Simulation summary

crystal  space group  system  theory  remark  result
In6Se5S  P3m1  -  rev-vdW-DF2  -  E_f -0.50 eV/atom
orthorhombic Zr2WGe6 (zirconium tungsten germanide)  C222, No. 21  -  WC  -  calculated VBM–CBM gap 0.00 eV
monoclinic Ca2MnSbO6  C2/m, No. 12  -  PBEsol+SOC  not the ground state  largest local magnetic moment (spin contribution) 3.552 μ_B; magnitude of the largest atomic orbital magnetic moment 0.006 μ_B
tetragonal Ba-Mg-La-Fe compound BaMg2LaFe  P4/mmm, No. 123  biaxial ε_∥ = +1%, (001) plane  r2SCAN meta-GGA  -  N(E) within ~0.2 eV of E_F 0.848 states/eV per atom; strain energy 0.999 meV/atom; mean in-plane stress σ_∥ (positive = tensile) 0.611 GPa